Fe₃Mn₄CaO₁₂ (Im3̄) by r2SCAN -> maximum atomic magnetic moment μ_max 3.58 Bohr magnetons, Js 0.00 T, magnitude of the spin polarization at the Fermi level 100 %, energy gain of the FM state over the most stable alternative spin configuration -94 meV per magnetic atom
MnAcNdLaPO₃Te (R3̄m) by HSE06 -> volume per atom 21.3 Å³/atom
GaFeGe (Fddd) by r2SCAN -> enthalpy of formation 0.03 eV atom⁻¹
MoFeZnO₄ (Imma) by r²SCAN+U -> enthalpy of formation -1.79 eV atom⁻¹
Cr₂Cu₃F₁₇ (P1̄) by r²SCAN+U+rVV10 -> mass per unit volume 3.92 g/cc, decomposition energy (negative if stable) 33 meV atom⁻¹
Li₄OCl₂ (I4/mmm) by G0W0@r²SCAN -> offset of the lowest direct bandgap above the fundamental bandgap in one-shot GW before excitonic corrections 0.45 eV
Ca2ZrO3 (I4/mmm) by r2SCAN -> mass per unit volume 4.70 g/cc, decomposition energy (negative if stable) 217 meV atom⁻¹, cohesive energy per atom 5.97 eV atom⁻¹, Fermi-level density of states 0.26 per eV per atom
α-MgSO₄ by G0W0@r²SCAN -> offset of the lowest direct bandgap above the fundamental bandgap in one-shot GW before excitonic corrections 0.10 eV
Li2Mn(CO3)2(O2) (C2/c) by r²SCAN+U -> maximum atomic magnetic moment μ_max 2.67 Bohr magnetons, Js 0.00 T, energy gain of the FM state over the most stable alternative spin configuration -37 meV per magnetic atom
Sr3NiPd8 (P-6m2) by PBEsol -> volume per atom 18.4 Å³/atom
MgZnSe2 (I-42d), (100) surface by r2SCAN -> surface energy per unit area 0.67 J m⁻²
NbAlBa₂O₆ (Fm3̄m) by r2SCAN -> enthalpy of formation -3.23 eV atom⁻¹
V₃Mg₅O₈ (Cmcm) by the RPA on the spins' coupling (on r²SCAN+U's orbitals) -> E_AFM − EFM (RPA) -215 meV per magnetic atom
CuIrSi₂ (C2/m) by r2SCAN -> enthalpy of formation -0.25 eV atom⁻¹
Y₇B (R3̄m) by r2SCAN -> mass per unit volume 4.50 g/cc, decomposition energy (negative if stable) 41 meV atom⁻¹, cohesive energy per atom 4.46 eV atom⁻¹, Fermi-level density of states 0.73 per eV per atom
BeIrFe₂ (P4/nmm) by r2SCAN -> shear modulus G 79 GPa, Young's modulus 209 GPa
ordered Mg₀.₂₅Zn₀.₇₅Se (P4̄3m), (110) surface plane by r2SCAN -> surface energy per unit area 0.45 J m⁻²
Ga₃Te₂ (R3m) by r²SCAN+rVV10 -> enthalpy of formation -0.10 eV atom⁻¹
CsFeO₄ (I4₁/a) by r²SCAN+U -> volume per atom 16.4 Å³/atom
K₂CsSb (Fm3̄m) by diffusion Monte Carlo on cohesion (with LDA's fixed nodes, against r²SCAN) -> change in cohesive energy on going from DFT to diffusion QMC 0.07 eV atom⁻¹
Co₅W₃B₂ (Cmmm) by r2SCAN -> volume per atom 10.8 Å³/atom
Sn₂F (Cmmm), ISPIN = 1 by r²SCAN+rVV10 -> enthalpy of formation -1.11 eV atom⁻¹
Ni₂BaCl₆ (P2₁/m) by r²SCAN+U -> maximum atomic magnetic moment μ_max 1.69 Bohr magnetons, Js 0.00 T, energy gain of the FM state over the most stable alternative spin configuration -24 meV per magnetic atom
WNa₄Se₄S (P2₁2₁2₁) by r2SCAN -> total magnetic moment per atom 0.00 Bohr magnetons per atom
Sc₄As₂S₃ (R3̄m) by r²SCAN+rVV10 -> mass per unit volume 3.70 g/cc, decomposition energy (negative if stable) 109 meV atom⁻¹, cohesive energy per atom 5.42 eV atom⁻¹
NbAl₃O₆ (Cmcm), ISPIN = 1 by r2SCAN -> enthalpy of formation -3.07 eV atom⁻¹
NbCu₂O₃ (P2/c) by r2SCAN -> enthalpy of formation -1.76 eV atom⁻¹
Fe2GeAs3 (P21) by r2SCAN -> mass per unit volume 7.29 g/cc, decomposition energy (negative if stable) 74 meV atom⁻¹, cohesive energy per atom 3.67 eV atom⁻¹, Fermi-level density of states 0.13 per eV per atom
BeCd₂Te₃ (Cc) by r²SCAN+rVV10 -> total magnetic moment per atom 0.00 Bohr magnetons per atom
pyroxene-type GaBiO₃ by r²SCAN+rVV10 -> enthalpy of formation -1.73 eV atom⁻¹
NbLi₃O₃ (Pmn2₁) by r2SCAN -> mass per unit volume 4.17 g/cc, decomposition energy (negative if stable) 52 meV atom⁻¹, cohesive energy per atom 5.10 eV atom⁻¹
Fe₇Bi₅O₁₈ (C2), (100) surface plane by r2SCAN -> surface energy per unit area 0.99 J m⁻²